With DFT-r2SCAN, we obtain for a Zn atom (bonded to 4 O; 3.17 Å from the defect) at an O vacancy holding two H (charge 0; as two H on metals; the missing O was bonded to 1 Ga and 3 Zn; nearest metals Ga at 1.8 Å, Zn at 2.1 Å, Zn at 2.2 Å, Zn at 3.1 Å and Zn at 3.2 Å) in amorphous Ga-Zn oxide (Ga:Zn = 1:2) (remark: such values missed their lab check; a learned potential made the glass; includes a lasting rearrangement of the glass) a quadrupole coupling C_Q of ⁶⁷Zn of -20.4 MHz and a field-gradient asymmetry η of 0.65.
Calculations on a Zn atom (bonded to 4 O at 1.94 to 2.06 Å) in amorphous ternary oxide containing gallium and zinc in a mole ratio of 5 to 1 (defect-free, quenched sample 5) with DFT-r2SCAN (remark: such values missed their lab check; a learned potential made the glass) yield a quadrupole coupling C_Q of ⁶⁷Zn of -14.4 MHz and a field-gradient asymmetry η of 0.67.
With LAK on r²SCAN geometries, we obtain for a Zn atom (with a share of the trapped electrons; neighbours O at 1.95, 2.00 and 2.13 Å; nearest metal Zn at 2.49 Å; 1.78 Å from the defect) at an O vacancy (charge 0; the missing O was bonded to 1 In, 1 Ga and 2 Zn; nearest metals Zn at 1.8 Å, In at 1.9 Å, Zn at 1.9 Å, Ga at 2.5 Å and Zn at 3.4 Å) in amorphous InGaZnO_x (In/Ga/Zn molar ratio 1/1/2) (remark: such values missed their lab check; a learned potential made the glass) a quadrupole coupling C_Q of ⁶⁷Zn of 19.4 MHz and a field-gradient asymmetry η of 0.25.
With HSE06 on r²SCAN geometries, we obtain for a Zn atom (bonded to 4 O; 1.88 Å from the defect) at an O vacancy with one H 6.8 Å away (charge +1; as H on metal; the missing O was bonded to 2 In, 1 Ga and 1 Zn; the metals nearest to the vacant site are Zn at 1.9 Å, In at 1.9 Å, Ga at 2.3 Å, In at 2.5 Å and In at 3.4 Å) in amorphous InGaZnO_x (In/Ga/Zn molar ratio 3/2/1) (remark: such values missed their lab check; a learned potential made the glass; includes a lasting rearrangement of the glass) a quadrupole coupling C_Q of ⁶⁷Zn of 30.2 MHz.
With HSE06 on r²SCAN geometries, we obtain for a Zn atom (bonded to 4 O; 2.67 Å from the defect) at interstitial H (charge -1; as a hydroxyl; nearest metals Zn at 2.2 Å, Zn at 2.4 Å, Ga at 2.4 Å, Zn at 2.7 Å and Zn at 2.8 Å) in amorphous InGaZnO_x (In/Ga/Zn molar ratio 1/3/6) (remark: such values missed their lab check; a learned potential made the glass; metals trap two of the electrons, and in HSE06 such forms are almost never as stable as charge +1; includes a lasting rearrangement of the glass) a quadrupole coupling C_Q of ⁶⁷Zn of -16.7 MHz.
With DFT-r2SCAN, we obtain for a Zn atom (bonded to 3 O and 1 H; to 4 O without the defect; 1.73 Å from the defect) at an O vacancy with one H 2.2 Å away (charge -1; as H on metal; the missing O was bonded to 1 Ga and 3 Zn; the metals nearest to the vacant site are Ga at 1.5 Å, Zn at 1.7 Å, Zn at 1.8 Å, Zn at 2.0 Å and Ga at 3.3 Å) in amorphous Ga-Zn oxide (Ga:Zn = 1:1) (remark: such values missed their lab check; a learned potential made the glass; metals trap two of the electrons) a quadrupole coupling C_Q of ⁶⁷Zn of -11.0 MHz and a field-gradient asymmetry η of 0.63.
With DFT-r2SCAN, we obtain for a Zn atom (bonded to 4 O at 1.93 to 2.08 Å) in amorphous ternary oxide containing indium and zinc in a mole ratio of 1 to 5 (defect-free, quenched sample 6) (remark: such values missed their lab check; a learned potential made the glass) a quadrupole coupling C_Q of ⁶⁷Zn of 30.8 MHz and a field-gradient asymmetry η of 0.70.
With HSE06 on r²SCAN geometries, we obtain for a Zn atom (bonded to 4 O; 3.50 Å from the defect) at an O vacancy (charge +2; the missing O was bonded to 1 In and 2 Zn; nearest metals In at 2.2 Å, Zn at 2.7 Å, Zn at 2.8 Å, Zn at 2.8 Å and Zn at 3.0 Å) in amorphous InGaZnO_x (In/Ga/Zn molar ratio 5/1/6) (remark: such values missed their lab check; a learned potential made the glass; includes a lasting rearrangement of the glass) a quadrupole coupling C_Q of ⁶⁷Zn of 34.0 MHz.
With HSE06 on r²SCAN geometries, we obtain for a Zn atom (bonded to 5 O; 3.35 Å from the defect) at an O vacancy holding one H (charge -1; as H on metal; the missing O was bonded to 3 Zn; nearest metals Zn at 1.7 Å, Zn at 1.7 Å, Zn at 2.8 Å, Zn at 3.1 Å and In at 3.1 Å) in amorphous ternary oxide containing indium and zinc in a mole ratio of 1 to 2 (remark: such values missed their lab check; a learned potential made the glass; it may ionize in a larger cell; metals trap two of the electrons, and in HSE06 such forms are almost never as stable as charge +1; includes a lasting rearrangement of the glass) a quadrupole coupling C_Q of ⁶⁷Zn of 14.9 MHz.
Calculations on a Zn atom (bonded to 4 O; 3.46 Å from the defect) at an O vacancy holding two H (charge 0; as two H on metals; the missing O was bonded to 4 In; nearest metals In at 2.1 Å, In at 2.3 Å, In at 2.4 Å, In at 2.8 Å and Zn at 3.7 Å) in amorphous In-Zn oxide (In:Zn = 2:1) with DFT-r2SCAN (remark: such values missed their lab check; a learned potential made the glass) yield a quadrupole coupling C_Q of ⁶⁷Zn of 19.2 MHz and a field-gradient asymmetry η of 0.41.
With DFT-r2SCAN, we obtain for a Zn atom (bonded to 4 O; 3.30 Å from the defect) at interstitial H (charge +1; as a hydroxyl; nearest metals Zn at 2.6 Å, In at 2.7 Å, In at 3.0 Å, In at 3.0 Å and In at 3.0 Å) in amorphous InGaZnO_x (In/Ga/Zn molar ratio 2/1/1) (remark: such values missed their lab check; a learned potential made the glass; includes a lasting rearrangement of the glass) a quadrupole coupling C_Q of ⁶⁷Zn of 16.3 MHz and a field-gradient asymmetry η of 0.69.
Calculations on a Zn atom (bonded to 5 O; to 4 O without the defect; 2.51 Å from the defect) at interstitial H (charge -1; as a hydroxyl; nearest metals Zn at 2.5 Å, Zn at 2.7 Å, In at 2.8 Å, In at 2.8 Å and In at 3.0 Å) in amorphous ternary oxide containing indium and zinc in a mole ratio of 1 to 1 with HSE06 on r²SCAN geometries (remark: such values missed their lab check; a learned potential made the glass; it may ionize in a larger cell; metals trap two of the electrons, and in HSE06 such forms are almost never as stable as charge +1) yield a quadrupole coupling C_Q of ⁶⁷Zn of 16.7 MHz.